Formula, Space group, Case, Method, Remark, "ΔE_B(P 2p) w.r.t. perfect bulk (initial-state approx., 1 atom, 2.1 Å from defect center) [eV]", "Phosphorus 2p initial-state chemical shift in binding energy, referenced to the perfect lattice and averaged over the 2 atoms in the lower-valued of 2 distinct sets lying 3.1 Å from the centre of the defect [eV]", "Phosphorus 2p initial-state chemical shift in binding energy, referenced to the perfect lattice and averaged over the 2 atoms in the higher-valued of 2 distinct sets lying 3.1 Å from the centre of the defect [eV]", "Initial-state In 3d core-level shift (CLS) in binding energy vs. pristine bulk, mean over 2 atoms 3.4 Å from the defect centre [eV]", "ΔE_B(P 2p) w.r.t. perfect bulk (initial-state approx., 1 atom, 3.7 Å from defect center) [eV]", "ΔE_B(P 2p) w.r.t. perfect bulk (initial-state approx., 1 atom, 4.4 Å from defect center) [eV]"
zinc-blende InP, F-43m, "Be on In's site next to Mg on In's site, charge 0", DFT-r2SCAN, "such values missed their lab check, which had only other elements; one k-point can split like atoms by about 0.3 eV", 0.36, -0.46, -0.24, -0.18, 0.39, -0.38